First-principles data

formula; system; theory; remark; smallest bond length d(O–Ga) [Å]; maximum O–Ga bond length [Å]
bare amorphous InGaZnO4; "surface O atom (bonded to 2 Ga; 0.4 Å below the surface's top heavy atom)"; r²SCAN+rVV10; one small patch, and a learned potential made the glass; 1.81; 1.82